Simulation summary

Q: What does r²SCAN+rVV10 give for Sn3MgO4 (No. 38)?
A: The E_form is -1.7 eV/atom.

Task: estimate the DFT-PBEsol result for NiRhMo (No. 194).
Answer: E_form 0.1 eV/atom

Q: What does PET-MAD-S 1.6+D3(BJ) (machine-learned potential) give for FrLiS (Cmcm)?
A: The E_form is -1.2 eV/atom.

Q: What does DFT-HSE06 give for MgRaSbH (No. 156)?
A: The E_form is -0.8 eV/atom.